Calculated properties

compound	space group	system	method	remark	result
a shorted capacitor of tetragonal (P4mm) BaTiO3 (001) between TiN(001) electrodes	-	16 cation planes thick, ending in TiO2 below and BaO above, rock-salt TiN strained to fit the film, abrupt single-domain model, polarized away from the top interface, planes counted from the interface that the polarization points away from	r2SCAN+rVV10	not checked against measurements; the electrode is strained by up to 6.1%	N(E_F) in cation plane 13 0.0082 per eV per cation; N(E_F) in cation plane 14 0.66 per eV per cation; N(E_F) in cation plane 15 0.0073 per eV per cation; N(E_F) in cation plane 16 0.33 per eV per cation
a free-standing (112) film of 6 cation layers cut from anatase (I41/amd) TiO2	-	with 1 × (3 O replaced by 2 N) on each face per 29 Å² cell	PBEsol on r2SCAN+rVV10 geometries	not checked against measurements	surface energy per unit area (mean of both faces, relative to the crystal and free NH3 and H2O at 0 K) 3.4 J/m2; formation energy from the clean slab per 2 N substituted for 3 O (NH3 consumed, H2O released, negative if exothermic) 4.653 eV; magnitude of the vacuum potential step across the slab 0.00 eV
4H-SiC(0001), with one H on each top Si atom, after replacing 6.1 H per nm² by F	-	removal of one surface atom as SiF4(g), 0.98 nm² cell	RPBE//r2SCAN+rVV10	not checked against measurements; an upper bound; on the hexagonally stacked one of this polytype's two terraces	lowest-energy removal cost among the sites examined, any ligands taken off the surface 7.86 eV
monoclinic HfO2	P21/c	phosphorus dopant on a hafnium site (P_Hf), net spin 1 μB at charge 0 and 0 μB at charge -1	DD-r2SCAN	one charge is never the lowest (negative U)	transition level ε(0/-1) measured from the VBM 3.23 eV; transition level ε(0/-1) measured down from the CBM 3.35 eV
isolated neutral Mg–Y diatomic system	-	lowest electronic state found, classical scattering by the repulsive part of the potential, by centre-of-mass energy	scalar-relativistic PBE0	not checked against measurements	σ_m at 100 eV 3.77 Å²; σ_m at 300 eV 2.04 Å²; σ_m at 1000 eV 0.988 Å²; σ_m at 3000 eV 0.455 Å²
uncovered (110) face of molybdenum	-	C atom (in C5MoO5; bonded to O and Mo; one of 2 alike) of the adsorbed product of the step Mo(CO)6 → Mo(CO)5* + CO*, coverage 0.89 per nm²	RPBE ΔSCF on r2SCAN+rVV10 geometries	not checked against measurements; the product may have lower forms	C 1s core-level shift (work function of the adsorbate-free surface added) with respect to C bound to O and Mo in gaseous molybdenum hexacarbonyl -3.01 eV
gaseous WO(SiCl2F)F3	-	-	ωB97X-D3(BJ)	-	molecular dipole moment 0.57 D
non-crystalline SiO2 with 4.1 surface OH groups per square nanometer	-	MoOCl4 adsorbed on a full inhibitor layer of (dimethylamino)trimethylsilane (bound by SiMe3(NMe2) + H* → SiC3H9* + C2H7N; 2.8 per nm²), 1.45 nm² cell, gas at 10 Pa	transition-state theory on HSE06-D3(BJ)//r2SCAN+rVV10	not checked against measurements; one patch of a glass that a learned potential made; the slab has a lower form; with estimated vibrations	common logarithm of the fraction of sites occupied by the intact molecule at equilibrium at 400 °C, disregarding reactions -8.8
wurtzite-phase Al0.67Sc0.33N(0001) layer between two aluminum (111) contacts held at the same potential	-	16 cation planes thick, ordered alloy with zigzag chains of the rarer cation, fcc Al strained to fit the film, abrupt single-domain model, planes counted from the interface that the polarization points away from	r2SCAN+rVV10	not checked against measurements; an electrode reconstructed	mean QTAIM charge of the cations in cation plane 13 2.23 e; mean QTAIM charge of the cations in cation plane 14 2.23 e; mean QTAIM charge of the cations in cation plane 15 2.23 e; mean QTAIM charge of the cations in cation plane 16 2.06 e
intermediate in the aqueous cleavage of the Si-F bond of Si(OSiH3)3-F (a cluster model of fluorinated SiO2) by H3PO4	-	3 further explicit waters, etchant at 1 mol/L, associative path; at this point: adduct	B3LYP-D4/C-PCM	-	Si–F distance to the leaving group 1.747 Å
the gas-phase dissociative electron attachment e⁻ + GeH2(OMe2) → GeH(OMe2) + H⁻	-	-	B2GP-PLYP-D3(BJ)//ωB97X-D3(BJ)	not checked against measurements	thermodynamic threshold (T = 0 K) 2.42 eV
SiClN(CH3)2* ⟶ SiN(CH3)2* + Cl* dissociation on the mixed Ru/Si-terminated (110) facet of RuSi (CsCl type)	-	-	harmonic transition-state theory on RPBE//rev-vdW-DF2	-	log10 of the forward rate constant in s⁻¹ at 200 °C 8.0; log10 of the forward rate constant in s⁻¹ at 300 °C 9.1; log10 of the forward rate constant in s⁻¹ at 400 °C 9.9; common logarithm of the rate constant of the back reaction in s⁻¹ per site, at 300 °C and unit coverages 10.5
clean Si(001)-(2×1)	-	reaction GeCl2(g) → GeCl2* (addition to dangling bonds; the Ge atom bridges the two sites) at the two atoms of one dimer (bare Si and bare Si), 2.36 nm² cell	r2SCAN+rVV10	this method missed its lab check on barriers; no saddle was found	activation energy relative to the initial point of the path 0.00 eV
4-layer stack of BN in Ab Bc Ca Ab stacking	-	sites lettered from the bottom, anions in capitals, in an applied vertical field D/ε0, positive upward, atoms held fixed, steps are vacuum above minus below, without the applied field's own drop	rev-vdW-DF2	not checked against measurements	electrostatic potential step at D/ε_0 = -2 V/nm -1256.0 mV; electrostatic potential step at D/ε_0 = -1 V/nm -420.3 mV; electrostatic potential step at D/ε_0 = -0.4 V/nm 81.1 mV; electrostatic potential step at D/ε_0 = 0 V/nm 415.7 mV; electrostatic potential step at D/ε_0 = 0.4 V/nm 750.4 mV; electrostatic potential step at D/ε_0 = 1 V/nm 1252.6 mV
gas-phase reaction Si(NHiPr)(OMe)3 → Si(NH2)(OMe)3 + propene	-	-	transition-state theory on PBE0-D3(BJ)	not checked against measurements	log10 of the first-order rate coefficient at the high-pressure limit, in s⁻¹, at 200 °C -19.7; log10 of the first-order rate coefficient at the high-pressure limit, in s⁻¹, at 300 °C -14.0; log10 of the first-order rate coefficient at the high-pressure limit, in s⁻¹, at 400 °C -9.9
gas-phase dissociation AlMe2Et → AlMeEt + CH3	-	-	PBE0-D3(BJ)//ωB97X-D3(BJ)	not checked against measurements	ΔE_diss(0 K) 3.36 eV
reaction WH2(Cp)* → WH(Cp)* + H* on W(110)	-	-	r2SCAN+rVV10//rev-vdW-DF2	this method puts whole depositions too far uphill	energy change of the surface reaction, each species adsorbed on its own -0.24 eV
the gas-phase dissociative electron attachment e⁻ + Nb(OH)2 → Nb(OH) + OH⁻	-	-	PBE0-D3(BJ)//ωB97X-D3(BJ)	not checked against measurements	thermodynamic threshold (T = 0 K) 3.79 eV
pristine m-ZrO2(-111)	-	ordered monolayer of the carboxylic acid C7H6O2 (R-COOH → RCOO* + H*, R = phenyl, H* on a surface anion), 4.51 molecules per nm², 2 per cell	rev-vdW-DF2	-	avg. no. of bonds to substrate 1.5 per molecule; avg. bond length, adsorbate O to substrate Zr 2.21 Å
the gas-phase reaction As(OEt)3 + H2O → As(OH)(OEt)2 + EtOH	-	-	PBE0-D3(BJ)	not checked against measurements	ΔH(298 K) of reaction 0.9 kJ/mol; entropy of reaction, ΔS_rxn (T = 298 K, P = 1 bar) 27 J/(mol K)
one Al atom on free-standing monolayer 1H-WSe2 with one Se vacancy in the upper face	-	-	HSE06+rVV10 on r2SCAN+rVV10 geometries	the same calculation in r2SCAN+rVV10 missed its lab check	E_b at the lowest-energy site, relative to the free atom (positive = bound) 3.05 eV; transition-state energy relative to the isolated atom, for passage through the sheet 0.37 eV; energy at the most stable site relative to an adatom on the pristine sheet -2.02 eV; energy change from an adatom on the pristine sheet to the transition state for crossing the sheet 1.41 eV
gas-phase dissociation AlCl3(PH3)⁺ (in loosely held pieces) → AlCl2(PH3)⁺ + Cl	-	-	ωB97M-V//ωB97X-D3(BJ)	not checked against measurements; DFT may falsely share the charge between the ion's pieces	energy change on dissociation at 0 K 1.55 eV
InN	-	zinc dopant on an indium site (Zn_In), charge -1, no free-carrier scattering, averaged over directions	r2SCAN + T-matrix and Boltzmann transport	this method missed its lab check on dopants that give free carriers; the defect's scattering is probably a little low	lattice contribution to the thermal conductivity at 300 K with 1 × 10¹⁷ defects per cm³ 118 W/(m K); 300 K lattice thermal conductivity at a defect density of 1E18 cm-3 117 W/(m K); k_L (300 K, defect conc. 1e19 cm⁻³) 113 W/(m K); lattice contribution to the thermal conductivity at 300 K with 1 × 10²⁰ defects per cm³ 87.3 W/(m K); phonon thermal conductivity at 300 K and a defect density of 1 × 10²¹ cm⁻³ 41.0 W/(m K)
Σ17(410)[001] symmetric tilt interface in a bicrystal of fcc Cu	-	-	DFT-r2SCAN	this method missed its lab check	grain boundary energy (γ_gb) 0.984 J/m2; excess volume per unit area 0.25 Å